DFT results

## CoNiCu4Al4 in Cm, -1% uniaxial strain along [001]
PET-OMat-S (machine-learned potential) results
volume per atom: 13.2 Å3/atom

## InNbPt2 in P4/mmm
DFT-PBEsol results
volume per atom: 16.6 Å3/atom

## Na5HF4 in C2/m, -0.5% biaxial strain in the (010) plane
DFT-PBEsol results
volume per atom: 12.5 Å3/atom

## Hf3V2C2N3 in R3m
DFT-PBEsol results
volume per atom: 10.5 Å3/atom